DFT results

- La3Ru7 (No. 166): r2SCAN meta-GGA mass per unit volume 8.28 g/cm³, formation energy with respect to competing phases 238 meV per atom, cohesion energy 5.50 eV atom⁻¹, N(EF) 0.73 per eV per atom
- K2CuBi (Cmcm): r2SCAN meta-GGA mass per unit volume 4.27 g/cm³, formation energy with respect to competing phases 71 meV per atom, cohesion energy 2.28 eV atom⁻¹
- Na3PbTe (No. 166): r²SCAN+rVV10 mass per unit volume 4.28 g/cm³, formation energy with respect to competing phases 51 meV per atom, cohesion energy 2.51 eV atom⁻¹, N(EF) 0.05 per eV per atom
- C2CuNi2 (No. 164): r2SCAN meta-GGA mass per unit volume 6.48 g/cm³, formation energy with respect to competing phases 55 meV per atom, cohesion energy 5.63 eV atom⁻¹, N(EF) 0.52 per eV per atom